DFT results

We ran HISS on the H–La complex (H_i–La_Hf) in m-hafnium oxide (net magnetization 1 μB (q = -1), 0 μB (q = -2), metastable geometry for q = -1) (remark: one charge is never the lowest (negative U); such barriers missed their lab check, and real ones can be far lower) and found that its classical capture barrier from the configuration-coordinate curves (electron capture at charge -1) is 0.27 eV and its Marcus capture barrier (electron capture at charge -1) is 0.27 eV.
We ran LC-ωPBE-D3(BJ)/SMD//B3LYP-D4 on the aqueous cleavage of the Si-Si bond of Si(AsH2)(SiH3)(OH)-SiH3 (a cluster model of silicon with arsenic) by OH⁻ (3 additional explicit water molecules, 1 M etchant, associative mechanism) (remark: this method missed its lab check) and found that its Gibbs energy barrier at 25 °C (largest rise from the reactants or any minimum reached first) is 59.6 kJ/mol and its log10 of the Eyring rate per bond in s⁻¹ (25 °C, 1 mol/L of etchant) is 2.4.
We ran DFT (PBEsol) on Zn at the coincidence interface of Ru(0001) with Al-terminated α-Al2O3(0001) (one solute atom per 0.76 nm², with Al2O3 strained -1.6% and -1.6% to fit a 3:1 surface-cell match at 30° rotation) (remark: not checked against measurements; an idealized interface, with no sites tried inside the Al2O3; the cell's two interfaces act on each other across the thin layer) and found that its segregation energy from a substitutional site in bulk Ru (negative if bound) (most stable site) is -0.90 eV.
When a Co-for-C substitution (Co_C) in 4H-silicon carbide (2a site, CN = 4 (Si), d_avg = 1.89 Å) is calculated with DFT (r2SCAN), the unpaired electrons (charge +2) is 1, the unpaired electrons (charge +1) is 0.0, the unpaired electrons (charge 0) is 1, the unpaired electrons (charge -1) is 0.0, the local moment on the Co atom (charge +2, in its PAW sphere) is 0.92 μB and the local moment on the Co atom (charge 0, in its PAW sphere) is 0.03 μB.
When the elementary step CH3NCH* + * → CH3N* + CH* on Al-terminated Al3Ta(110) is calculated with RPBE//rev-vdW-DF2 (remark: not checked against measurements), the reaction energy (each species adsorbed separately) is -0.22 eV.
When tricarbonyl(2,3-dimethylbutadiene)ruthenium adsorbed on a full inhibitor layer of (dimethylamino)trimethylsilane (bound by SiMe3(NMe2) + H* → SiC3H9* + C2H7N; 0.7 per nm²) on methylated amorphous SiO2 with 2.8 Si-CH3/nm² and 1.4 OH/nm² (model of SiOCH) (1.45 nm² periodic slab model) is calculated with optB88-vdW//r2SCAN+rVV10 (remark: not checked against measurements; one patch of a glass that a learned potential made; the slab may have a lower form), the molecular adsorption energy (negative if bound) is -0.79 eV.
When Br atom transfer from adsorbed SiHBr3 to the Si-terminated (112) surface of tetragonal WSi2, leaving SiHBr2* is calculated with r2SCAN+rVV10//rev-vdW-DF2 (remark: not checked against measurements), the reaction energy (each species adsorbed separately) is -1.65 eV.
We ran DFT (r2SCAN) on the nearest metal to an H on metal at an O vacancy holding one H (charge -1; with two electrons trapped on metals) in amorphous indium-gallium oxide (1:5 In:Ga) (remark: such values missed their lab check; a learned potential made the glass; some sites include a lasting rearrangement of the glass; most sites are probably less stable than at charge +1) and found that its size of the quadrupole coupling C_Q of ⁷¹Ga (mean over 6 sites where that is Ga) is 19.3 MHz, its size of the quadrupole coupling C_Q of ⁷¹Ga (lowest of 6 sites where that is Ga) is 8.5 MHz, its size of the quadrupole coupling C_Q of ⁷¹Ga (highest of 6 sites where that is Ga) is 30.7 MHz and its scatter (1σ) of the size of the quadrupole coupling C_Q of ⁷¹Ga (over 6 sites where that is Ga) is 7.3 MHz.
When the gas-phase reaction InCl2(OEt) → InCl2(OH) + C2H4 is calculated with ωB97M(2)//PBE0-D3(BJ) (remark: not checked against measurements), the activation enthalpy at 298 K (one step) is 252.2 kJ/mol.
We ran rev-vdW-DF2 on NO adlayer on the Ni/Si-terminated NiSi(111) surface (periodic surface cell of 1.16 square nanometres) (remark: not checked against measurements; the surface itself rearranges; at best metastable in rev-vdW-DF2; the program warned about an electronic state) and found that its mean adsorption energy per adsorbate (negative if bound) (13.0 per nm²) is -1.42 eV.
When the C40 TaSi2(0001) / 7 atomic planes of N-terminated rock-salt TiN(111) / C40 TaSi2(0001) junction (films in order from the bottom, supercell of 3/7/3 surface cells, strained ≤ 3% to match, close-packed rows of each film at 17° then 17° to those of the film below) is calculated with DFT (r2SCAN) (remark: an idealized interface), the interlayer spacing (between the lower TaSi2 and the TiN) is 1.66 Å, the shortest Si-N distance (between the lower TaSi2 and the TiN) is 1.84 Å, the shortest Si-Ti distance (between the lower TaSi2 and the TiN) is 2.90 Å, the shortest Ta-N distance (between the lower TaSi2 and the TiN) is 2.05 Å and the shortest Ta-Ti distance (between the lower TaSi2 and the TiN) is 2.81 Å.
We ran rev-vdW-DF2 on fluorine adatom layer on the RhAl(110) surface exposing both aluminum and rhodium (periodic surface cell of 1.01 square nanometres) (remark: not checked against measurements) and found that its mean formation energy per adsorbate (1.0 per nm², against F2(g)) is -3.54 eV, its mean formation energy per adsorbate (4.0 per nm², against F2(g)) is -3.63 eV, its mean formation energy per adsorbate (5.9 per nm², against F2(g)) is -3.60 eV and its mean formation energy per adsorbate (7.9 per nm², against F2(g)) is -3.57 eV.
When a Si atom (bonded to 2 N at 1.75 to 1.78 Å and 2 Si at 2.32 to 2.33 Å; 1.2 Å into the Si from the interface) in a stack of Si4O5N2 on Si(001) is calculated with hybrid DFT (HSE06) (remark: one small model of the interface), the intrinsic-atomic-orbital (IAO) charge of Si (ground state) is 0.85 e.
We ran DFT (r2SCAN) on glide on (111) with slip vector 1/2[1-10] in zinc selenide in F-43m, no. 216 (on the shuffle plane, electron density ne = 10×10²⁰ /cm³ (free carriers)) and found that its slip vector length is 4.007 Å.
When the clean Ti(0001) surface with adsorbed methanol (associative (non-dissociative) adsorption at 0.84 nm⁻²) is calculated with vdW-DF2 (remark: the same calculation in r2SCAN+rVV10 missed its lab check; at best metastable, as a reacted form is lower in r2SCAN+rVV10), the adsorption energy (negative if bound) is -0.84 eV.
When the Si vacancy (V_Si) in rhodium silicide in P213, no. 198 is calculated with DFT (r2SCAN) (remark: this method missed its lab check on diffusion in compounds), the effective formation energy (stoichiometric crystal at 300 °C) is 1.14 eV.
When the etch step *TaBr3 + *Br → TaBr4(g) (the Ta is an adatom, and takes Br from the terrace) on Ta(110) with 3.3×10¹⁴ cm⁻² Br adsorbed on the terrace (in-plane supercell area: 1.23 nm2) is calculated with transition-state theory on r2SCAN+rVV10 (remark: not checked against measurements; a lower path may exist; a structure isn't fully relaxed; its electronic state is in doubt; the products lie above the transition state; the saddle may be that of another motion), the log10 of the rate constant of crossing the barrier in s⁻¹ (25 °C) is 0.3, the log10 of the rate constant of crossing the barrier in s⁻¹ (250 °C) is 5.7 and the log10 of the rate constant of crossing the barrier in s⁻¹ (600 °C) is 8.6.
We ran transition-state theory on CCSD(T)//PBE0-D3(BJ) on the gas-phase reaction AlMe2Cl + HF → AlMe2F + HCl (remark: not checked against measurements; the saddle lies below the separated products; the reactants first form a complex; the barrier from the reactants' complex may be much higher) and found that its log10 of the rate per molecule in s⁻¹ under 100 Pa of the co-reactant (200 °C) is 5.9, its log10 of the rate per molecule in s⁻¹ under 100 Pa of the co-reactant (300 °C) is 5.3 and its log10 of the rate per molecule in s⁻¹ under 100 Pa of the co-reactant (400 °C) is 4.9.
We ran HSE06 on r2SCAN+rVV10 geometries on m-phase HfO2 (P21/c) containing lutetium at 3.12% and tantalum at 3.12% of all cations (unstressed, disorder represented by a single Hf30LuTaO64 quasirandom cell) (remark: not checked against measurements) and found that its energy relative to the polar Pca21 phase is -66.9 meV per formula unit.
We ran ωB97M-V//ωB97X-D3(BJ) on H atom loss from gas-phase BHFCl⁻ to give BFCl⁻ (remark: not checked against measurements; the ion is at best metastable) and found that its dissociation energy at 0 K is 2.78 eV.
When an O atom (bonded to 2 In and 1 Ga at 1.81 to 2.13 Å) in amorphous indium-gallium oxide (1:1 In:Ga) (quenched structure 2, no defects) is calculated with LAK on r2SCAN geometries (remark: such values missed their lab check; a learned potential made the glass), the quadrupole coupling C_Q of ¹⁷O is 4.67 MHz.
We ran ωB97M-V/C-PCM//B3LYP-D4 on the aqueous Ge(GeH3)2(OH)-SiH3 + HF reaction (Ge–Si cleavage, SiGe cluster model) (3 additional explicit water molecules, 1 M etchant, direct pathway without adduct formation) (remark: this method missed its lab check; the change with temperature is unreliable; ωB97M-V's barriers for Ge and SiGe are far above those from measured etch rates) and found that its log10 of the Eyring rate per bond in s⁻¹ (80 °C, 1 mol/L of etchant) is -13.1.
When the reaction O-H* + AlMe2(OiPr) → O-AlMe(OiPr)* + CH4 (AlMe2(OiPr) = isopropoxodimethylaluminium) on Cu2O(100) with a bridging OH density of 5.6 nm⁻², as a model of the native oxide on Cu (1.43 nm² periodic slab model) is calculated with r2SCAN+rVV10, the H-C distance at the transition state (a bond that the reaction forms) is 1.49 Å, the Al-O distance at the transition state (a bond that the reaction forms) is 1.83 Å, the O-H distance at the transition state (a bond that the reaction breaks) is 1.19 Å, the Al-C distance at the transition state (a bond that the reaction breaks) is 2.12 Å and the lower bound on the transition state's imaginary frequency is 1174 cm-1.
When the H–Li complex (H_i–Li_Zn) in IGZO in P2/m, no. 10 (Ga and Zn ordered in rows, charge 0, C1 symmetry, local vibrational mode: the 2nd highest of 3, a bend or wag of H across its bond to O) is calculated with HSE06 at r2SCAN's lattice, the harmonic wavenumber is 1242 cm-1.
We ran DFT (PBEsol) on interstitial B at the 1/2⟨111⟩ edge dislocation in Mo in Im-3m (Burgers vector 1/2⟨111⟩, line along ⟨112⟩, glide plane (110), one defect per 7.7 Å of line) and found that its distance from B to its nearest atom (in the bulk) is 1.99 Å and its Löwdin charge of B (in the bulk) is -0.86 e.
When gaseous CuCp(CNMe) (name: (cyclopentadienyl)(methyl isocyanide)copper) is calculated with binary-encounter-Bethe (BEB) theory on Hartree-Fock orbitals with an ωB97M-V threshold (remark: not checked against measurements; Hartree-Fock's electronic state may differ from DFT's), the total electron-impact ionization cross section at 50 eV is 17.9 Å², the total electron-impact ionization cross section at 70 eV is 19.3 Å², the total electron-impact ionization cross section at 100 eV is 19.4 Å², the total electron-impact ionization cross section at 200 eV is 16.3 Å², the total electron-impact ionization cross section at 500 eV is 10.2 Å² and the total electron-impact ionization cross section at 1000 eV is 6.41 Å².
When the (10-12)[1-210] symmetric tilt grain boundary in hcp Ru (pulled along its normal at 0 K with the lateral lattice held, 32-site bicrystal 2.7 Å across at its narrowest with boundaries 13 Å apart) is calculated with RPBE (remark: not checked against measurements; too small to tell from the scatter between runs), the change in the ideal tensile strength from the perfect crystal's (that being pulled the same way in its smallest cell) is -6.0 %.
When interstitial Fe in beta-Ga2O3 in C2/m is calculated with DD-RSH-CAM (remark: a lower state may be missing; the carriers may be the host's own; a charge may not be stable; a further charge may be stable; this method missed its lab check), the highest stable charge is 5 e.
We ran r2SCAN with HSE06 band edges on a Ba-for-Ga substitution (Ba_Ga) in gallium nitride (remark: the host's gap may be too narrow; this method missed its lab check) and found that its transition level above valence band (+1/0) is 0.68 eV, its transition level below conduction band (+1/0) is 2.54 eV, its transition level above valence band (0/-1) is 1.20 eV and its transition level below conduction band (0/-1) is 2.02 eV.
We ran HSE06 on r2SCAN geometries on an O atom (neighbours In at 2.08 Å (which has 5 O), In at 2.21 Å (6 O), In at 2.27 Å (4 O), In at 2.35 Å (6 O); 3.32 Å from the defect) at an O vacancy (charge +1; the missing O was bonded to 3 In; nearest metals In at 2.0 Å, In at 2.1 Å, In at 2.5 Å, In at 3.4 Å and In at 3.7 Å) in amorphous form of In2O3 (remark: not checked against measurements; a learned potential made the glass; this form is never the stable one in HSE06) and found that its isotropic ¹⁷O hyperfine coupling is -37.2 MHz, its principal ¹⁷O hyperfine value (smallest in size) is -24.1 MHz, its principal ¹⁷O hyperfine value (middle in size) is -24.3 MHz and its principal ¹⁷O hyperfine value (largest in size) is -63.2 MHz.
When ZrO2 + 3.12 at.% Ca + 3.12 at.% Mo (cation basis), orthorhombic Pbca, antipolar (unstressed, disorder represented by a single Zr30CaMoO64 quasirandom cell) is calculated with r2SCAN+rVV10, the effective coordination number of Ca is 6.8, the mean bond length of Ca is 2.308 Å, the effective coordination number of Zr is 6.8, the mean bond length of Zr is 2.147 Å, the effective coordination number of Mo is 6.3 and the mean bond length of Mo is 1.976 Å.
We ran PBE0-D3(BJ) on the gas-phase reaction cyclo[C(CH2CH3)(SiH3)CHCHCHCH] → cyclo[CH(CH2CH3)CHCHCHCH] + SiH2 (remark: the same calculation in ωB97M-V missed its lab check on main-group barriers) and found that its activation enthalpy at 298 K (one step) is 265.1 kJ/mol and its activation entropy at 298 K and 1 bar (one step) is 13 J/(mol K).